Within G0W0@r2SCAN, Y3N2Cl (space group P6_3/mmc, No. 194) (start: r²SCAN) is found to have a G0W0 electron lifetime at 2 eV of 3.0 fs, an inelastic mean free path (IMFP) of 2 eV electrons from G₀W₀ of 1.3 nm and an inelastic mean free path (IMFP) of 5 eV electrons from G₀W₀ of 0.4 nm. Pd3Sb2Te2 (space group R-3m) (start: r²SCAN) was studied in G0W0@r2SCAN, where its G0W0 electron lifetime at 2 eV equals 6.0 fs, its inelastic mean free path (IMFP) of 2 eV electrons from G₀W₀ equals 2.2 nm, its τ_h at 2 eV (G₀W₀) equals 6.7 fs, its hole IMFP at 2 eV (G0W0) equals 2.9 nm and its inelastic mean free path (IMFP) of 5 eV electrons from G₀W₀ equals 1.8 nm. Rh2Zn (space group Immm, No. 71) was studied in G0W0@r2SCAN, where its G0W0 electron lifetime at 2 eV equals 4.7 fs, its inelastic mean free path (IMFP) of 2 eV electrons from G₀W₀ equals 5.4 nm, its inelastic mean free path (IMFP) of 5 eV electrons from G₀W₀ equals 2.0 nm, its τ_h at 2 eV (G₀W₀) equals 2.4 fs and its hole IMFP at 2 eV (G0W0) equals 0.7 nm. ordered CuIn1.5Ga0.5 (space group P-4m2, No. 115) was studied in G0W0@r2SCAN, where its G0W0 electron lifetime at 2 eV equals 13.4 fs, its inelastic mean free path (IMFP) of 2 eV electrons from G₀W₀ equals 16.8 nm, its inelastic mean free path (IMFP) of 5 eV electrons from G₀W₀ equals 4.1 nm, its τ_h at 2 eV (G₀W₀) equals 11.3 fs and its hole IMFP at 2 eV (G0W0) equals 10.8 nm. CoHfTe (space group F-43m, No. 216) was studied in G0W0@r2SCAN, where its G0W0 electron lifetime at 2 eV equals 3.6 fs, its inelastic mean free path (IMFP) of 2 eV electrons from G₀W₀ equals 1.4 nm, its inelastic mean free path (IMFP) of 5 eV electrons from G₀W₀ equals 0.8 nm, its τ_h at 2 eV (G₀W₀) equals 12.6 fs and its hole IMFP at 2 eV (G0W0) equals 1.9 nm. Within G0W0@r2SCAN, MgHgCd (space group I4mm, No. 107) is found to have a G0W0 electron lifetime at 2 eV of 11.0 fs, an inelastic mean free path (IMFP) of 2 eV electrons from G₀W₀ of 14.7 nm, an inelastic mean free path (IMFP) of 5 eV electrons from G₀W₀ of 3.8 nm, a τ_h at 2 eV (G₀W₀) of 10.2 fs and a hole IMFP at 2 eV (G0W0) of 12.2 nm. scandium polonide (space group Fm-3m, No. 225) (start: r²SCAN) was studied in G0W0@r2SCAN, where its G0W0 electron lifetime at 2 eV equals 1.0 fs, its inelastic mean free path (IMFP) of 2 eV electrons from G₀W₀ equals 0.5 nm and its inelastic mean free path (IMFP) of 5 eV electrons from G₀W₀ equals 0.8 nm. ThMg2Bi2 (space group P-3m1, No. 164) (start: r²SCAN) was studied in G0W0@r2SCAN, where its G0W0 electron lifetime at 2 eV equals 1.6 fs, its inelastic mean free path (IMFP) of 2 eV electrons from G₀W₀ equals 0.4 nm, its τ_h at 2 eV (G₀W₀) equals 14.0 fs, its hole IMFP at 2 eV (G0W0) equals 6.5 nm and its inelastic mean free path (IMFP) of 5 eV electrons from G₀W₀ equals 0.8 nm. Within G0W0@r2SCAN, Au5CdSi (space group Cmcm, No. 63) is found to have a G0W0 electron lifetime at 2 eV of 13.2 fs, an inelastic mean free path (IMFP) of 2 eV electrons from G₀W₀ of 11.6 nm, an inelastic mean free path (IMFP) of 5 eV electrons from G₀W₀ of 2.5 nm, a τ_h at 2 eV (G₀W₀) of 16.7 fs and a hole IMFP at 2 eV (G0W0) of 9.9 nm. HfZrN2 (space group R-3m) (start: r²SCAN) was studied in G0W0@r2SCAN, where its G0W0 electron lifetime at 2 eV equals 9.3 fs, its inelastic mean free path (IMFP) of 2 eV electrons from G₀W₀ equals 5.1 nm, its τ_h at 2 eV (G₀W₀) equals 4.9 fs, its hole IMFP at 2 eV (G0W0) equals 3.6 nm and its inelastic mean free path (IMFP) of 5 eV electrons from G₀W₀ equals 0.6 nm. Ag3Cd2In (space group P2/c, No. 13) (start: r²SCAN) was studied in G0W0@r2SCAN, where its G0W0 electron lifetime at 2 eV equals 17.3 fs, its inelastic mean free path (IMFP) of 2 eV electrons from G₀W₀ equals 17.6 nm, its τ_h at 2 eV (G₀W₀) equals 13.3 fs, its hole IMFP at 2 eV (G0W0) equals 14.8 nm and its inelastic mean free path (IMFP) of 5 eV electrons from G₀W₀ equals 4.2 nm. Within G0W0@r2SCAN, YNi2 (space group Fd-3m) is found to have a G0W0 electron lifetime at 2 eV of 6.7 fs, an inelastic mean free path (IMFP) of 2 eV electrons from G₀W₀ of 1.6 nm, an inelastic mean free path (IMFP) of 5 eV electrons from G₀W₀ of 0.8 nm, a τ_h at 2 eV (G₀W₀) of 3.5 fs and a hole IMFP at 2 eV (G0W0) of 0.5 nm. Within G0W0@r2SCAN, B19 WIr is found to have a G0W0 electron lifetime at 2 eV of 11.4 fs, an inelastic mean free path (IMFP) of 2 eV electrons from G₀W₀ of 4.7 nm, an inelastic mean free path (IMFP) of 5 eV electrons from G₀W₀ of 1.6 nm, a τ_h at 2 eV (G₀W₀) of 7.6 fs and a hole IMFP at 2 eV (G0W0) of 2.9 nm. LiMg2Bi2 (space group C2/m, No. 12) (start: r²SCAN) was studied in G0W0@r2SCAN, where its G0W0 electron lifetime at 2 eV equals 15.8 fs, its inelastic mean free path (IMFP) of 2 eV electrons from G₀W₀ equals 8.4 nm, its τ_h at 2 eV (G₀W₀) equals 5.3 fs, its hole IMFP at 2 eV (G0W0) equals 2.8 nm and its inelastic mean free path (IMFP) of 5 eV electrons from G₀W₀ equals 2.5 nm. Within G0W0@r2SCAN, ScHfC2 (space group R-3m) is found to have a G0W0 electron lifetime at 2 eV of 8.3 fs, an inelastic mean free path (IMFP) of 2 eV electrons from G₀W₀ of 7.6 nm, an inelastic mean free path (IMFP) of 5 eV electrons from G₀W₀ of 2.1 nm, a τ_h at 2 eV (G₀W₀) of 2.4 fs and a hole IMFP at 2 eV (G0W0) of 0.6 nm. Within G0W0@r2SCAN, Pt2Au4Ge (space group I4/mmm, No. 139) is found to have a G0W0 electron lifetime at 2 eV of 12.7 fs, an inelastic mean free path (IMFP) of 2 eV electrons from G₀W₀ of 13.8 nm, an inelastic mean free path (IMFP) of 5 eV electrons from G₀W₀ of 2.7 nm, a τ_h at 2 eV (G₀W₀) of 13.7 fs and a hole IMFP at 2 eV (G0W0) of 3.8 nm.